First-principles data

IrGaS (Pmn21)
functional: DFT-PBEsol
remark: doubtful
static permittivity: 28

K3HCl2 (P-3m1), uniaxial [11-20] strain of -0.75%
functional: DFT-r2SCAN
static permittivity: 6

BiGaF6 (R-3)
functional: DFT-r2SCAN
static permittivity: 10

Ga2Se2Te (I41md), +1.5% (100) biaxial strain
functional: DFT-r2SCAN
static permittivity: 9

BaSrTe2 (R-3m), uniaxial [11-20] strain of +3%
functional: r2SCAN+D3(BJ)-ATM
static permittivity: 11

PtN2 (Pa-3), +0.75% uniaxial strain along [001]
functional: DFT-PBEsol
static permittivity: 20

BaCa3Se4 (P4/mmm), at a pressure of 2 GPa
functional: DFT-r2SCAN
static permittivity: 13

CaMgPt2O6 (R3)
functional: DFT-r2SCAN
static permittivity: 14

germanium(IV) oxide (Ima2), uniaxial [100] strain of +1%
functional: DFT-r2SCAN
static permittivity: 4
expt.: unstrained GeO2 (phase not stated): static permittivity = 7.44 (in the basal plane, 298 K, infrared)

potassium trithioantimonate(III) (R3m)
functional: DFT-r2SCAN
static permittivity: 8

zinc-blende gallium mononitride, [110]–[001] shear strain: +3%
functional: PBEsol+D3(BJ)
static permittivity: 10
expt.: unstrained GaN (zincblende, F-43m): static permittivity = 9.3

Rb3RhH6 (Fm-3m)
functional: DFT-r2SCAN
static permittivity: 7

Rb4I3BrF4 (Amm2), +1.5% uniaxial strain along [001]
functional: DFT-PBEsol
static permittivity: 10

Li2TiN2 (P-3m1), uniaxial [1-100] strain of +2.4%
functional: DFT-PBEsol
remark: doubtful: two programs disagree under PBEsol
static permittivity: 264

BeZn5Se6 (P3m1)
functional: DFT-PBEsol
static permittivity: 10

Ba4SeTe3 (Cmmm)
functional: DFT-PBEsol
static permittivity: 14